Simulation summary

At the HSE06 hybrid DFT level, the H–C complex (H_i–C_i) in silicon-I (charge 0, spin 1/2, about C1 symmetry, nucleus: Si with 1 C at 1.84 Å and 2 Si at 2.28 Å, with the most spin) shows a ∫(ρ↑ − ρ↓) dV over the atom's Voronoi cell of 0.429 electrons, an integrated s spin density inside the atomic PAW sphere of 0.021 electrons, an integrated p spin density inside the atomic PAW sphere of 0.146 electrons and a d-orbital spin population in the atom's PAW sphere of 0.001 electrons.